Simulation summary

Crystal; Method; Most stable charge with Fermi level in mid gap [e]; Highest stable charge [e]; Lowest stable charge [e]
OH2 on Se's site in free-standing monolayer 2H-WSe2; dielectric-dependent range-separated hybrid r2SCAN; 0.00; 2; -1